When gaseous MoCl5(NHtBu) (name: (tert-butylamido)pentachloromolybdenum) is calculated with G0W0@ωB97X-D3(BJ)//ωB97X-D3(BJ) (remark: not checked against measurements), the ionisation energy of occupied level 1, counted from the highest, degenerate levels grouped is 10.2 eV, the ionisation energy of occupied level 2, counted from the highest, degenerate levels grouped is 10.5 eV, the ionisation energy of occupied level 3, counted from the highest, degenerate levels grouped is 10.7 eV, the ionisation energy of occupied level 4, counted from the highest, degenerate levels grouped is 11.1 eV, the ionisation energy of occupied level 5, counted from the highest, degenerate levels grouped is 11.5 eV and the ionisation energy of occupied level 6, counted from the highest, degenerate levels grouped is 12.1 eV.
We ran PBEsol on HSE06 geometries on Zn on Ga's site next to a vacancy of As in zinc-blende GaAs in F-43m (charge +1, spin 1/2, about Cs symmetry, nucleus: Zn with 3 As at 2.39 Å, part of the defect, 4.26 Å from the atom with the most spin) (remark: this charge is never the stable one) and found that its zinc-67 nuclear quadrupole coupling constant (NQCC) is 51.9 MHz and its Voronoi spin population of the atom is 0.050 electrons.